| formula | space group | theory | average partial charge on molybdenum by Bader partitioning [e] | average partial charge on nickel by Bader partitioning [e] | average partial charge on iridium by Bader partitioning [e] |
|---|---|---|---|---|---|
| MoNiIr | #11 | r²SCAN | 0.86 | -0.09 | -0.77 |